First-principles data

PBEsol predicts that a 2D sheet of HfSSe in P2/m (layer count 1) has an ionization energy of 5.73 eV.

PBEsol predicts that the (110) surface of Li2AuGa in F-43m (4.4 Å film) has a surface energy of 0.81 J/m2.

PBEsol gives Al5In3P3As2Sb3 in Pm a volume of 25.9 Å³/atom.

revPBE gives D1a Ni4W a density of states within about 0.2 eV of the Fermi level of 0.906 states/eV per atom.

HSE06@PBE gives a KRbCl2(110) slab in P4/mmm (film thickness 19.7 Å) a calculated band gap of 6.02 eV.

PBEsol predicts that ZnMg5 in P-62m has a density of states within about 0.4 eV of the Fermi level of 0.365 states/eV per atom, a Drude plasma energy (mean over directions) of 6.777 eV, a Drude plasma energy (in the basal plane) of 6.426 eV, a Drude plasma energy (along c) of 7.429 eV, a resistivity times mean free path, ρλ (mean over directions) of 11.13 10⁻¹⁶ Ω m² and a resistivity times mean free path, ρλ (in the basal plane) of 12.10 10⁻¹⁶ Ω m².

PBEsol predicts that a slab cut parallel to the (110) plane of lithium iodide (approx. thickness 10 Å, Na instead of the outermost Li) has an electron affinity of 1.87 eV.

PBEsol gives a HfTiCrN3(110) slab in I4mm (film thickness 6.5 Å) a mean distance to the nearest neighbour of 2.034 Å, a distance between the film's outermost nuclei of 4.509 Å and a shortest distance between two atoms of 1.953 Å.

BLYP predicts that the (111) surface of fcc Ir in Fm-3m (6.7 Å film) (remark: doubtful: it includes the strain energy of another functional's geometry) has a surface energy of 1.57 J/m2.

PBE+D3(BJ) gives BeBrCl in Ima2 a static dielectric constant of 3.8.

HSE06@PBE predicts that a N-on-O substitution (site 2 of 6) in ZnHgSeSO8 in Pm (1 in every 16 substituted) has a calculated gap between filled and empty levels of 2.010 eV, a net spin moment of the cell of 1 μB and a largest spin moment on one atom of 0.303 μB.

PBEsol predicts that a Ni3Co2Fe(100) slab in C2/m (film thickness 6.0 Å) has a work function of 5.09 eV.

r2SCAN predicts that the (010) surface of TiSiO4 in Cmmm (6.3 Å film) has a surface energy of 0.96 J/m2.

PBEsol gives a neutral vacancy on the Mg sublattice in B4 magnesium oxide (Mg-rich limit, 36-atom supercell) a formation energy of 8.92 eV.

optB88-vdW predicts that a neutral vacancy on the Hf sublattice in Ta3HfC4 in R-3m (cell size N_atoms = 32) has a density of states within about 0.4 eV of the Fermi level of 0.286 states/eV per atom.

PBE gives TiMoNi4 in C2/m (remark: doubtful: it includes the strain energy of another functional's geometry) a formation energy of -0.25 eV/atom.